{"formula": "PtSe6SnTi", "sg": "P312, #149", "case": "2D sheet, 1 layer", "xc": "HSE06", "electron affinity (EA) [eV]": 5.05}
{"formula": "Cu2Hf2Pd", "sg": "P4/mbm, #127", "xc": "OFR2", "density of electronic states g(E) within roughly 0.2 eV on either side of the Fermi level [states/eV per atom]": 0.754}